Task: estimate the Boltzmann equation in PET-OMat, on a structure that the potential relaxed and DFT didn't result for BiHfMnO5 (space group Pbam) (temperature: 300).
Answer: off-diagonal share of the lattice thermal conductivity at 300 K in an MLIP-based BTE calculation 44.50 %, 4ph share of the total scattering rate of heat-carrying phonons at 300 K (phonon BTE with an ML potential) 15.5 %, MLIP-BTE mean free path Λ50 at 50% thermal conductivity accumulation at 300 K 1.6 nm, BTE-calculated a-axis lattice thermal conductivity κL at T = 300 K using a machine learning potential (MLP) 1.10 W/m·K, bb component of the lattice thermal conductivity tensor at 300 K (BTE with MLIP force constants) 1.35 W/m·K and phonon thermal conductivity along the c axis at 300 K from the BTE with an ML potential 1.36 W/m·K

Task: estimate the r²SCAN result for Hg2Zn (space group Pnnm).
Answer: magnetic moment 0.00 μB per atom